At the r2SCAN+rVV10 level, the removal of one surface atom as H2O(g) on (0001)-oriented α-Al2O3 with 10.2 HF/nm² adsorbed on a previously adsorbate-free surface (periodic surface cell, 1.37 nm² in area) (remark: not checked against measurements; a rebuilt layer, which a real surface needn't reach; an upper bound) shows a ΔE_removal at the most favorable site found, with any ligands drawn from the surface of 1.25 eV.
According to harmonic transition-state theory on RPBE//rev-vdW-DF2, SiH3OC(CH3)(CHC(CH3)(O))* → acac* + SiH3* on Co/Si-terminated CoSi2(110) (acac: acetylacetonate) (remark: a lower, chelated state may have been missed; it probably has a faster way to split) has a log10(kf/s⁻¹) at 200 °C of 0.9, a log10(kf/s⁻¹) at 300 °C of 2.9 and a log10(kf/s⁻¹) at 400 °C of 4.3.
According to harmonic transition-state theory on optB88-vdW//rev-vdW-DF2, the reaction Al(CH3)3Br* + MoO2Br* → Al(CH3)2Br* + MoO2(CH3)Br* on Mo(110) (remark: the same calculation in rev-vdW-DF2 missed its lab check on barriers; an adsorbate has partly split; a pose with a barely broken bond is lower; the path may rise further; only an estimate, as no saddle converged; a reactant or product has no intact minimum; further bonds break past the saddle) has a log10(kf/s⁻¹) at 200 °C, per site at unit coverages of 1.6, a log10(kf/s⁻¹) at 300 °C, per site at unit coverages of 3.4 and a log10(kf/s⁻¹) at 400 °C, per site at unit coverages of 4.7.
According to HSE06 (partly with r2SCAN force constants) + T-matrix and Boltzmann transport, a strontium-on-silicon substitution in β-silicon carbide (charge state +2, 2 unpaired electrons, free-carrier scattering neglected, defect concentration 1 × 10²⁰ cm⁻³, T = 300 K, RTA) (remark: the same calculation in r2SCAN missed its lab check on dopants that give free carriers; the defect's scattering is probably a little low; leaves out scattering by the defect's spin or reorientation; may not be converged in the phonon mesh; from a small supercell, whose images affect the defect strongly) has a phonon frequency at 50% thermal conductivity accumulation of 4.9 THz and a phonon mean free path at 50% cumulative thermal conductivity of 180 nm.
According to rev-vdW-DF2, the dissociation of adsorbed CHCHCHCHCH into adsorbed CHCHCHCHC and H on Co(0001) (remark: this method missed its lab check) has an energy barrier for the surface reaction from the adsorbed initial state of 0.32 eV.
According to RPBE-D3//r2SCAN+rVV10, adsorbed N2O on TMS-capped α-cristobalite SiO2(101), 2.4 O-TMS/nm² and 2.4 OH/nm² (associative (non-dissociative) adsorption at 0.61 nm⁻²) (remark: not checked against measurements; one of several forms of this termination; at best metastable, as a reacted form is lower in r2SCAN+rVV10) has an adsorption energy (negative if bound) of -0.27 eV.
At the a collision-limit estimate on PBE0-D3(BJ) level, the gas-phase reaction RuCpH(CO)2 → RuH(CO)2 + Cp (remark: not checked against measurements) shows a log10(k∞,max/s⁻¹) at 200 °C of -27.9, a log10(k∞,max/s⁻¹) at 300 °C of -19.4 and a log10(k∞,max/s⁻¹) at 400 °C of -13.4.
According to transition-state theory on HSE06-D3(BJ)//r2SCAN+rVV10, the reaction [C5H7O2]* + RuO4 → [C5H7O2]O2RuO2* at a full inhibitor layer of acetylacetone (enol) (bound by Hacac + NH2* → C5H7O2* + NH3; 3.4 per nm²), less one molecule per cell, on NH2/NH-terminated amorphous Si3N4 (4.3 NH2/nm², 4.3 NH/nm²) (1.16 nm² supercell, gas pressure 10 Pa) (remark: not checked against measurements; an unconfirmed saddle; its edge-sharing tetrahedra may be unusually reactive; one patch of a glass that a learned potential made; the slab has a lower form; with estimated vibrations) has an activation energy for reaction out of the adsorbed state from the Arrhenius equation at 250 °C of 0.22 eV, a log10 of the rate constant from the adsorbed state in s⁻¹ at 250 °C of 9.5, a log10(k_rev/s⁻¹) at 250 °C of -8.7 and a lg(rf / s⁻¹) per site, reverse reaction excluded, T = 250 °C of 2.0.
At the r2SCAN-D4/SMD//B3LYP-D4 with 12 explicit outer waters level, the aqueous equilibrium [In(H2O)6]³⁺ + C5H10NO2S⁻ ⇌ [In(C5H10NO2S)(H2O)4]²⁺ + 2 H2O (ligand, in any protonation state: L-methioninate) (remark: the same calculation in ωB97M-V/SMD missed its lab check; the method's mean absolute error on like measurements is 1.9 log units) shows a log K for binding at 25 °C of 7.8.
At the LAK on r2SCAN geometries level, a Zn atom (bonded to 4 O; 3.74 Å from the defect) at an O vacancy holding one H (charge -1; as H on metal; the missing O was bonded to 1 Ga and 3 Zn; nearest metals Zn at 1.5 Å, Zn at 1.6 Å, Zn at 1.8 Å, Zn at 2.0 Å and Zn at 3.3 Å) in amorphous ternary oxide containing gallium and zinc in a mole ratio of 1 to 2 (remark: such values missed their lab check; a learned potential made the glass; metals trap two of the electrons, and in HSE06 such forms are almost never as stable as charge +1) shows a C_Q(⁶⁷Zn) of -21.1 MHz.
According to ωB97M-V//ωB97X-D3(BJ), the gas-phase dissociative electron attachment e⁻ + Hnacnac → CH3NC(CH3)CHC(CH3)NH + CH3⁻ (parent molecule: N,N'-dimethyl-2,4-pentanediimine (enamine)) (remark: not checked against measurements) has a thermochemical threshold Eth(0 K) of 3.07 eV.
According to rev-vdW-DF2//r2SCAN+rVV10, the etch step (*Si)SiCl3 + HCl(g) → *SiH + SiCl4(g) (HCl breaking the last Si-Si back bond; once the site has reacted with 2 HCl) on Si(100)-(2×1), with one H on each dimer atom (1.18 nm² cell) (remark: not checked against measurements) has a binding energy of the reactant on the surface before reaction (negative if bound) of -0.17 eV.
According to DFT-PBEsol, ζ′-Au5Sn (geometry optimized at the r²SCAN level) has an average Fermi velocity of 10.0 ×10⁵ m/s.
According to vdW-DF2, AlMe2Cl on clean Ni(100) (coverage 1.04 per nm², reacted: split into AlCH3 (on Ni), CH3 (on Ni) and Cl (on Ni), 1 Al-C and 1 Al-Cl bonds opened) (remark: the same calculation in r2SCAN+rVV10 missed its lab check; counts from the monomer, though the vapour can be largely dimers; other products may be lower) has a reactive adsorption energy from the gas (negative if exothermic) of -1.14 eV.
According to r2SCAN molecular dynamics, the recoil ejection of GeH from the surface of Si0.5Ge0.5(100)-(2×1), with one H on each dimer atom (kick 25° from the outward normal at a random open azimuth to the group GeH as a whole, which has 2 Ge-Ge and 1 Ge-Si bonds to the surface and whose Ge lies 1.45 Å below the highest atom, 1.22 nm² cell at 0 K, one trajectory after a recoil of 8.49 eV) has a max. GeH restoring force of 3.73 eV/Å, a height gain of the GeH at peak restoring force of 1 Å, an angle of departure from the surface normal as the recoiling GeH comes clear of 44 °, an in-plane centre-of-mass kinetic energy of the GeH group as it comes free of 0.45 eV, a ro-vibrational KE of GeH upon detachment from the surface of 0.25 eV and a slab kinetic energy as GeH clears the surface of 0.86 eV.
According to rev-vdW-DF2, SiH3F_ads → SiH3_ads + F_ads on silicon-terminated Mo3Si(110) (remark: this method missed its lab check) has an energy barrier for the surface reaction from the adsorbed initial state of 0.51 eV and an energy of the activated complex relative to the reactant in the gas phase of -1.05 eV.
According to DFT-r2SCAN, a Zn atom (bonded to 5 O; 3.46 Å from the defect) at an O vacancy holding one H (charge +1; as H on metal; the missing O was bonded to 3 In; nearest metals In at 2.1 Å, In at 2.2 Å, In at 2.6 Å, Zn at 3.3 Å and Zn at 3.5 Å) in amorphous 3:1:2 indium-gallium-zinc oxide (remark: such values missed their lab check; a learned potential made the glass) has a C_Q(⁶⁷Zn) of 6.5 MHz and a ηQ of 0.20.
According to optB88-vdW//rev-vdW-DF2, Ni(tmeda)Cl2 adsorbed on Ni/Si-terminated NiSi(111) precovered with 2.6 Si per nm² (1.54 nm² cell, tmeda: tetramethylethylenediamine) (remark: the same calculation in rev-vdW-DF2 missed its lab check on clean surfaces; an adsorbed state may be short-lived) has an adsorption energy E_ads (negative = bound) of -2.02 eV.
According to CCSD(T)//ωB97X-D3(BJ), the gas-phase silylation HfCl4 + SiHCl3 → Hf(SiCl3)Cl3 + HCl (remark: not checked against measurements) has an enthalpy of reaction at 298 K of 195.6 kJ/mol.
At the DFT-r2SCAN level, P substituting for Si at the coincidence interface of Si-terminated CoSi2(111) with Ti(0001) (one solute atom per 0.86 nm², matched at 7:12 surface cells, rotated by 10.9°, Ti strained by -2.2% and -2.2%) (remark: not checked against measurements; an idealized interface, with no sites tried inside the Ti; the partner has distorted; the fracture surfaces are metastable; the host has moments that may be an artifact; the interface was relaxed in a higher electronic state; the conductor would break within itself first) shows a surface segregation energy of a substitutional solute from bulk CoSi2 onto the CoSi2 fracture surface (< 0 when bound) of -0.87 eV.
According to r2SCAN+rVV10, a C atom (bonded to 3 H and Bi; one of 3 alike) of gaseous trimethylbismuth (BiMe3) (free molecule) has an internuclear distance of the carbon-hydrogen bond of 1.09 Å and an internuclear distance of the carbon-bismuth bond of 2.26 Å.
According to ωB97M-V with measured sublimation enthalpies and rev-vdW-DF2's formation energy of the solid, the reaction 3 Ir(C2H4)2Cp(g) + 5/3 Si3H8(g) → Ir3Si5(s) + 3 CpH(g) + 6 C2H4(g) + 31/6 H2(g) (remark: this method missed its lab check) has a change in enthalpy on reaction, ΔH, at 298 K of -5.91 eV.
According to collision-limit rate theory on r2SCAN-D4//ωB97X-D3(BJ), the ligand redistribution ScBr3(g) + BH3(g) → ScHBr2(g) + BH2Br(g) (remark: not checked against measurements; no saddle was found, and the real rate may be far lower; the pair may be trapped as a complex) has a log10 of an upper limit on the rate constant (cm³ molecule⁻¹ s⁻¹) at 100 °C in the high-pressure limit of -27.1, a log10 of an upper limit on the rate constant (cm³ molecule⁻¹ s⁻¹) at 200 °C in the high-pressure limit of -22.9, a log10 of an upper limit on the rate constant (cm³ molecule⁻¹ s⁻¹) at 300 °C in the high-pressure limit of -20.2 and a log10 of an upper limit on the rate constant (cm³ molecule⁻¹ s⁻¹) at 400 °C in the high-pressure limit of -18.3.
At the ωB97X-D3(BJ) level, the gas-phase ligand-exchange TS for SnCl4 + Si2H6 → SnHCl3 + SiH3SiH2Cl (singlet PES) shows an imaginary frequency magnitude of 310 cm^-1, a bond length d_Sn–Si of the additional bond between the two reacting species of 3.22 Å, a Mayer bond order of the additional Sn–Si bond between the two reactants of 0.16 and a net charge of the first reactant fragment from Hirshfeld population analysis of -0.03 e.